Simulation summary

[PBE0-D3(BJ)//ωB97X-D3(BJ)] gas-phase dissociative ionization e⁻ + Ti(OiPr)2 → Ti(OiPr) + OiPr⁺ (rearranged) + 2 e⁻ (remark: not checked against measurements; a ground state's spin is unsure): thermodynamic energy threshold E_thr at 0 K = 10.50 eV
[HSE06-D3(BJ) on r²SCAN+rVV10 geometries] one H2O molecule on free-standing monolayer 1H-MoS2 with two S vacancies, one in each face and as close as they can be, physically adsorbed (remark: the molecule can also react with the sheet): calculated E_gap(Γ) for a sheet supercell of 79 atoms = 1.69 eV
[harmonic transition-state theory on r²SCAN+rVV10//rev-vdW-DF2] Mo(NH2)F3* → Mo(HF)(NH)F2* on the Mo/N-terminated β-Mo2N(001) surface (remark: the same calculation in rev-vdW-DF2 missed its lab check on barriers; only an estimate, as no saddle converged): common logarithm of the rate constant of the back reaction in s⁻¹ at 300 °C = 12.7
[HSE06 on r²SCAN geometries] a-In–Ga–Zn–O with cation ratio In:Ga:Zn = 2:1:1, O atom (bonded to 1 In, 2 Ga and 1 Zn at 1.84 to 2.44 Å), quenched structure 2, no defects (remark: such values missed their lab check; a learned potential made the glass): oxygen-17 quadrupolar coupling C_Q = -3.55 MHz
[transition-state theory on optB88-vdW//r²SCAN+rVV10] bare Mo(110), reaction [O]* + MoCl5 → Cl* + [O]MoCl4 at a full inhibitor layer of butanoic acid (bound by nPrCOOH → C4H7O* + O* + ½ H2; 3.9 per nm²), 1.54 nm² cell, gas at 10 Pa (remark: not checked against measurements; with estimated vibrations): lg(k_rev/s⁻¹), T = 400 °C = 4.9, Arrhenius activation energy for desorption of the gaseous product at 400 °C = 1.38 eV, log10 k_des (k_des in s⁻¹) for the gaseous product at 400 °C = 7.4, log10 of the reaction probability per surface collision at 400 °C = -3.1
[scalar-relativistic CCSD(T)] pair of neutral P and Y atoms in vacuum, zero of energy at infinitely separated atoms, lowest electronic state obtained (remark: not checked against measurements): interaction energy ΔE_int at 0.6 Å = 652.3 eV, interaction energy ΔE_int at 0.7 Å = 403.1 eV, interaction energy ΔE_int at 0.8 Å = 266.0 eV, interaction energy ΔE_int at 0.9 Å = 177.6 eV, interaction energy ΔE_int at 1 Å = 117.8 eV, interaction energy ΔE_int at 1.1 Å = 77.36 eV
[PBEsol (partly with r²SCAN force constants) + T-matrix and Boltzmann transport] beta-SiC, erbium incorporated on the silicon sublattice, q = -1, defect density 1×10²⁰ cm⁻³, without phonon-carrier scattering (remark: the same calculation in r2SCAN missed its lab check on dopants that give free carriers; the defect's scattering is probably a little low; from a small supercell, whose images affect the defect strongly): average phonon-defect scattering rate at 2 THz = 6.9 ns⁻¹, average phonon-defect scattering rate at 3 THz = 810 ns⁻¹, average phonon-defect scattering rate at 4 THz = 150 ns⁻¹, average phonon-defect scattering rate at 6 THz = 71 ns⁻¹, average phonon-defect scattering rate at 8 THz = 100 ns⁻¹, average phonon-defect scattering rate at 12 THz = 78 ns⁻¹
[LC-ωPBE-D3(BJ)/SMD//B3LYP-D4] aqueous-phase attack of the HF2⁻ ion that cleaves the Si–N bond of Si(NH2)3-NHSiF3 (a cluster representing silicon nitride), associative attack at 1 molar etchant, with 3 more water molecules included explicitly (remark: this method missed its lab check): relative Gibbs energy of the pre-reactive complex (25 °C, separated reactants as zero) = 24.5 kJ/mol, ΔG‡(TS1) vs. separated reactants (Si–F formation, 25 °C) = 46.5 kJ/mol, free energy of intermediate 1 (adduct) at 25 °C with respect to the separated reactants = -27.1 kJ/mol, ΔG(TS2, 2 H transfers) vs. separated reactants at 25 °C = 43.5 kJ/mol, relative free energy at 25 °C of the adduct formed as the second intermediate, with the sum of the isolated reactants set to zero = 48.4 kJ/mol, Gibbs free energy change from the separated reactants to the product complex at 25 °C = -1.4 kJ/mol
[DD-PBE0] one absorbed water molecule (undissociated or split into a hydroxyl pair) in amorphous InGaZnO4 at a reduced mass density of 4.75 g/cm³, at a site beside a void where it rests at charge 0 as two hydroxyls, with O bonded to In at 2.08 Å, In at 2.10 Å, and O bonded to In at 2.03 Å, Fermi level at the conduction band minimum, against water vapour (remark: a learned potential made the glass; not checked against measurements, and a related check on crystals missed; without dispersion; one site in one model): defect formation energy, q = 0 = -1.71 eV
[HSE06] monoclinic HfO2, niobium incorporated on the hafnium sublattice, net magnetization 0 μB (q = +1), 1 μB (q = 0) (remark: the host also self-traps holes; such values missed their lab check): full width at half maximum of the emission band at 0 K for hole capture at charge 0 = 0.56 eV
[transition-state theory on optB88-vdW//r²SCAN+rVV10 (no better than guessing on published processes)] clean ruthenium (0001) versus OH-terminated amorphous Al2O3 (7.2 OH/nm²), initial uptake of RuO4 with no inhibitor, precursor pressure of 10 Pa (remark: r2SCAN+rVV10 missed its lab check on sticking probabilities; first steps on ideal surfaces, not a film's selectivity; one patch of a glass that a learned potential made; the limits are for a further step that takes 1 s or no time; the slab has a lower form; this approach missed its lab check on selectivity; uptake on Ru(0001) may be too high): lower limit of log_10[R_uptake(Ru(0001))/R_uptake(Al2O3)] at 150 °C = 8.9, lower limit of log_10[R_uptake(Ru(0001))/R_uptake(Al2O3)] at 250 °C = 8.0, lower limit of log_10[R_uptake(Ru(0001))/R_uptake(Al2O3)] at 350 °C = 7.3, upper limit of the common logarithm of the uptake rate on Ru(0001) divided by that on Al2O3, 150 °C = 14.6, upper limit of the common logarithm of the uptake rate on Ru(0001) divided by that on Al2O3, 250 °C = 15.2, upper limit of the common logarithm of the uptake rate on Ru(0001) divided by that on Al2O3, 350 °C = 15.6
[ωB97M-V/SMD//B3LYP-D4] the aqueous cleavage of the Si-O bond of Si(OH)3-OPO(OH)2 (a cluster model of phosphosilicate glass) by F⁻, 3 further explicit waters, etchant at 1 mol/L, associative path (remark: this method missed its lab check): reactant complex (RC) electronic energy relative to infinitely separated reactants = -108.5 kJ/mol, E_elec rel. to isolated reactants (TS1, Si-F formation/H transfer) = -83.9 kJ/mol, E_elec rel. to isolated reactants (INT, adduct) = -124.2 kJ/mol, electronic energy of TS2 (Si-O bond cleavage) relative to the separated reactants = -111.8 kJ/mol, product complex (PC) electronic energy relative to infinitely separated reactants = -128.1 kJ/mol